Calculated properties

Crystal; Symmetry; Functional; Polycrystalline shear modulus in the Voigt-Reuss-Hill approximation [GPa]; E_Hill [GPa]; Highest Gamma-point phonon wavenumber of the calculated cell [1/cm]; ΔH_mix relative to RbVOBr4 (C2) and RbVOCl4 (C2) [meV per atom]; Hill-averaged Poisson ratio; Polycrystalline longitudinal sound velocity [km/s]
RbVOBr2Cl2; C2, No. 5; r²SCAN; 4.56; 11.52; 1052; 6.550; 0.264; 2.110